First-principles data

| Compound | Symmetry | System | Theory | Largest displacement of a host atom [Å] |
|---|---|---|---|---|
| stannite Cu₂MnGeSe₄ | - | neutral Liᵢ center, 32-atom supercell | r²SCAN | 0.097 |
| cubic Cr2 Ir1 | Fd3̄m | neutral Oᵢ center, 24-atom supercell | r²SCAN | 0.366 |
| RbAg3Se2 | P-3m1 | neutral Ag interstitial, 36-atom cell | r²SCAN | 2.599 |
| orthorhombic C1 O2 Rb1 | Pbam | neutral Heᵢ center, 32-atom supercell | HSE06 | 0.221 |
| cubic Ba2 O6 Sc1 Ti1 | Fm3̄m | neutral Hᵢ center, 30-atom supercell | r²SCAN | 0.233 |
| tetragonal Ag1 Al1 O2 | I4̄2d | neutral Oᵢ center, 32-atom supercell | r²SCAN | 0.412 |
| tetragonal Al2 Ga3 N6 Sc1 | P4̄m2 | neutral Oᵢ center, 48-atom supercell | HSE06 | 0.785 |
| rhombohedral Ge3 Si4 | R3̄m | neutral Geᵢ center, 42-atom supercell | r²SCAN | 1.423 |
| tetragonal Eu1 Ge3 Ni1 | I4mm | neutral Xeᵢ center, 25-atom supercell | PBEsol | 2.900 |
| orthorhombic Cu1 Mg3 Pd1 | Cmcm | neutral Cu_Mg center (site 2 of 3), 30-atom supercell | r²SCAN | 0.199 |
| orthorhombic Bi1 Li1 Sr1 | Pnma | neutral Biᵢ center, 24-atom supercell | r²SCAN | 2.040 |
| cubic Au3 In1 | Pm3̄m | neutral Nᵢ center, 32-atom supercell | r²SCAN | 0.328 |